Computed values

With DFT-r2SCAN, we obtain for LiMgGe [Pmmn] an unscreened intraband plasma energy of 5.57 eV, a lowest of the three principal unscreened plasma energies of 1.28 eV, a position of the lowest plasmon resonance of 14.02 eV, a percentage of solar radiation absorbed by an opaque slab of 47 %, a luminous transmittance of a 10 nm thick film of 37 % and a width of the hyperbolic frequency range of 1.58 eV.
With DFT-r2SCAN, we obtain for PrMn6Sn6 [Immm, orthorhombic] an electronic density of states at the Fermi level N(E_F) of 0.61 per eV per atom.
Calculations on ZnOs2O6 [P42/mnm, tetragonal] with r2SCAN shifted to the HSE06 gap yield a refractive index at 589 nm (E ⊥ c) of 3.97 and a n_c(589 nm) of 5.34.
With DFT-r2SCAN, we obtain for Ti2Pt9Ga [P4/mmm, tetragonal] a plasma frequency of 2.83 eV, an RMS Fermi velocity of 3.58 ×10⁵ m/s, a ρ_0 × λ of 24.2 ×10⁻¹⁶ Ω m², a plasma frequency along the direction where it is lowest of 2.72 eV, a largest intraband plasma frequency of 2.88 eV and a ρλ along the most favorable axis of 23.3 ×10⁻¹⁶ Ω m².
Calculations on Y2PtCu3Al4 [P-4m2, tetragonal] with DFT-r2SCAN yield an absorptive part of the interband relative permittivity at 3 eV of 8.1 and an absorptive part of the interband relative permittivity at 5 eV of 8.1.
With r2SCAN+rVV10, we obtain for Sn5AsSe4 [I4/m, tetragonal] an average interband ε₂ between 800 and 2500 nm of 15.
Calculations on C12H11IO [P-1, triclinic] with r2SCAN+rVV10 shifted to the HSE06 gap yield a n(0) of 1.80, a high-frequency dielectric constant ε_∞ of 3.23, a n(589 nm) of 1.84, a birefringence in the long-wavelength limit of 0.130, a Δn(589 nm) of 0.148 and an Abbe value of 27.
Calculations on ThZrN2Te [P21/m, monoclinic] with DFT-HSE06 yield a theoretical minimum direct band gap of 2.53 eV, a theoretical E_g^SOC of 1.76 eV and a theoretical min. direct gap (incl. SOC) of 2.43 eV.
With r2SCAN+U, we obtain for GeMoO4 [I41md, tetragonal] a magnetic Curie temperature of 133 K, a mean-field transition temperature T_MF of 234 K, a Θ_CW of 234 K, a magnon band width of 122 meV, a spin-wave stiffness of 52 meV Å² and an exchange stiffness A of 0.66 pJ/m.
Calculations on perovskite NaVF3 with r2SCAN+U yield a theoretical electronic band gap of 2.63 eV.
Calculations on Mg2PdPt3Si4 [P-4m2, tetragonal] with DFT-r2SCAN yield a Pd 4d contribution to N(E_F) in states per eV per Pd atom of 0.41, a Pt 5d contribution to N(E_F) in states per eV per Pt atom of 0.29 and a Si 3p contribution to N(E_F) in states per eV per Si atom of 0.49.
With DFT-r2SCAN, we obtain for Y2Cu4GeSi3 [P-4m2] a Re(ε) at 633 nm of 4.7 and an imaginary part of the relative permittivity at 633 nm of 17.